{"compound": "GaAs", "system": "vacancy–H defect pair (Vac_As–H_i), charge +2, atom: As with 4 Ga at 2.40 to 2.50 Å, 4.0 Å from the defect", "method": "PBEsol ΔSCF on r2SCAN geometries", "remark": "such values missed their lab check; one k-point can split like atoms by about 0.3 eV", "core-level As 3d binding-energy shift (relative to the perfect crystal) [eV]": 0.55}
{"compound": "Al2O3/In0.5Ga0.5As(001) with the substrate ending in a cation plane", "system": "As atom (bonded to 2 Ga at 2.48 Å and 2 In at 2.62 to 2.63 Å; 7.9 Å into the In0.5Ga0.5As from the interface) in a stack", "method": "PBEsol ΔSCF on HSE06 geometries", "remark": "atoms' shifts narrowly missed their lab check; one small model of the interface; the alloy is an ordered stand-in", "core-level As 3d binding-energy shift (relative to the mean line inside the In0.5Ga0.5As) [eV]": 0.01, "initial-state part of the As 3d shift (relative to the mean line inside the In0.5Ga0.5As) [eV]": 0.01, "final-state (screening) part of the As 3d shift (relative to the mean line inside the In0.5Ga0.5As) [eV]": 0.00}